Crystal	Symmetry	System	Theory	Remark	Result	measured
trigonal Ga2Al2N3P	P3m1, no. 156	-	r²SCAN	-	D(E) averaged from about 0.4 eV below to about 0.4 eV above E_F 0.050 states/eV per atom	-
cubic CsKB6H6	F-43m, no. 216	-	SCAN	-	m_e* 0.85 m₀	-
tetragonal In3As2Sb	I-4m2, no. 119	(100)-oriented surface, d_slab = 8.9 Å	PW91	doubtful: it includes the strain energy of another functional's geometry	γ_surf 0.40 J/m²	-
Fe2Ni3	-	(001)-oriented film, thickness ≈ 13 Å, indexed as {110} in the underlying cubic cell, Pd substituted for the outermost Ni	AM05	-	D(E) averaged from about 0.2 eV below to about 0.2 eV above E_F 0.947 states/eV per atom; spin polarization near the Fermi level -69.70 %; largest local magnetic moment (spin contribution) 2.915 Bohr magnetons	-
ilmenite-type MgGeO3	R-3	-	r²SCAN	doubtful: it includes the strain energy of another functional's geometry	enthalpy of formation -2.40 eV per atom	MgGeO3 (phase not stated): formation enthalpy -1208.3 kJ/mol (298 K)
orthorhombic HfPtGe2	Pmn21, no. 31	(100)-oriented surface, d_slab = 7.7 Å	GGA-PBEsol	-	electron work function 4.44 eV	-
rhombohedral SnSc2Te4	R-3m, no. 166	Sc_Sn (q = 0) center, 28-atom simulation cell, with respect to the elemental phases	DFT-LDA	doubtful: it includes the strain energy of another functional's geometry	ΔE_f -1.61 eV	-
rhombohedral KRb2Au3Sb2	R-3m, no. 166	Sr_K center, substitution level 1/4	r²SCAN	-	calculated largest E_g near the Fermi energy 0.529 eV; calculated energy of the lowest unoccupied state relative to the highest occupied state 0.000 eV	-
rhombohedral MgZrN2	R-3m, no. 166	(10-10)-oriented surface, d_slab = 4.7 Å	HSE06@PBE	doubtful: the step to a band edge, which was taken from another method's bands, may not hold here	calculated band-gap energy 0.00 eV	-
cubic YSn3	Pm-3m, no. 221	(111)-oriented surface, d_slab = 13.3 Å	DFT-LDA	-	electron work function 4.04 eV	-
ScZnAlO4	R3m	-	GGA-PBEsol	-	m_e* 0.31 m₀	-
rhombohedral ordered Mg0.5Cd0.5Se	R3m, no. 160	(11-20)-oriented surface, d_slab = 8.6 Å	HSE06@PBE	-	calculated band-gap energy 2.81 eV	-
rhombohedral GeTe	-	Te_Ge (q = 0) center, biaxially strained by +1.6% in the (0001) plane, supercell of 32 atoms, germanium-rich	GGA-PBE	doubtful: it includes the strain energy of another functional's geometry	ΔE_f 0.92 eV	-
ordered Cd0.5Hg0.5Te	-	(11-20)-oriented film, thickness ≈ 9 Å, indexed as {110} in the underlying cubic cell, S substituted for the outermost Te	LAK	-	E_vac − E_CBM 4.72 eV	-
trigonal GaAl2P2As	P3m1, no. 156	(11-20)-oriented surface, d_slab = 3.9 Å	HSE06@PBE	-	calculated band-gap energy 2.73 eV	-
CrCl3	-	ultrathin sheet	GGA-PBEsol	-	unit cell dimension a 5.920 angstrom; mean nearest-neighbor separation 2.324 angstrom; height difference Δz between the highest and lowest atoms 2.648 angstrom; mean separation ⟨d⟩ between chromium and its 6 closest neighbors 2.324 angstrom	-
HgAs2O6	P-31m	-	WC	doubtful: it includes the strain energy of another functional's geometry	enthalpy of formation -1.05 eV per atom	-
tetragonal Ag2AlF5	P4/mmm, no. 123	-	GGA-PBEsol	-	average ε_∞ 2.731; directionally averaged long-wavelength refractive index 1.653	-
tetragonal SrCu2Sb2	P4/nmm, no. 129	-	revPBE	-	D(E) averaged from about 0.4 eV below to about 0.4 eV above E_F 0.308 states/eV per atom	-
tetragonal scheelite BiVO4	-	(001)-oriented surface, d_slab = 11.6 Å	GGA-PBEsol	-	E_vac − E_CBM 5.09 eV	-
monoclinic Hf2MoWO10	Cm, no. 8	-	r²SCAN+rVV10	-	hole effective mass m_h* harmonically averaged over directions 1.944 m₀	-
α-Zr	-	(0001)-oriented surface, d_slab = 10.2 Å	GGA-PBEsol	-	electron work function 4.28 eV	Zr (P63/mmc): work function 3.9 eV (thermionic emission)
monoclinic In4AlP2As3	C2, no. 5	(100)-oriented surface, d_slab = 18.7 Å	GGA-PBE	doubtful: it includes the strain energy of another functional's geometry	γ_surf 0.74 J/m²	-
trigonal Si3CGe2	P3m1, no. 156	(11-20)-oriented surface, d_slab = 7.3 Å	DFT-LDA	doubtful: it includes the strain energy of another functional's geometry	γ_surf 0.81 J/m²	-
orthorhombic MgCdZn6O8	Imm2, no. 44	-	MACE-MPA-0 (machine-learned potential)	-	cell volume per atom 13.5 Å3/atom	-
monoclinic ordered MgS0.5Se0.5	C2/m, no. 12	P_S center, -2.4% (11-20) biaxial strain ({110} of the parent cubic lattice), 1 out of 9 replaced	GGA-PBEsol	doubtful	energy of substitution 2.95 eV	-
monoclinic YScO3	P21/m, no. 11	(010)-oriented surface, d_slab = 5.6 Å	r²SCAN	-	E_vac − E_CBM 1.16 eV	-
LiAg2Cd	-	(110)-oriented film, approximately 9 Å thick	GGA-PBEsol	-	calculated band-gap energy 0.00 eV	-
BeBr2	Ibam	-	r²SCAN+D3(BJ)	-	calculated largest E_g near the Fermi energy 5.953 eV; calculated energy of the lowest unoccupied state relative to the highest occupied state 5.953 eV	-
wurtzite AlAs	P63mc, no. 186	-	PET-OMat-S (machine-learned potential)	-	enthalpy of formation -0.48 eV per atom	AlAs (F-43m): formation enthalpy -27.8 kcal/mol (298 K)
rhombohedral BiFe2AlO6	R3, no. 146	V_Al (q = 0) center, 40-atom simulation cell, with respect to the elemental phases	GGA-PBE	-	ΔE_f 6.96 eV	-
BaCu	P63/mmc	(10-10) surface, 3.9 Å film	PET-MAD-S 1.6 (machine-learned potential)	-	γ_surf 0.65 J/m²	-